{"compound": "Pt2B", "space_group": "P63/mmc, No. 194", "method": "r2SCAN meta-GGA", "magnetic moment per atom [μ_B/atom]": 0.00}